Calculated properties

At the r²SCAN level, HfCSi₂Te₈ (space group #156) (remark: doubtful: it includes the strain energy of another functional's geometry) shows an enthalpy of formation of 0.56 eV per atom. According to PET-MAD-S 1.6 (machine-learned potential), NbZrHfN₃ (space group #156) has an enthalpy of formation of -1.70 eV per atom. At the SevenNet-l3i5 (machine-learned potential) level, WMoC (space group I-4m2) shows an enthalpy of formation of -0.05 eV per atom. According to PBEsol, HgCd₃S₂Se₂ (space group #8) (remark: doubtful: it includes the strain energy of another functional's geometry) has an enthalpy of formation of -0.48 eV per atom.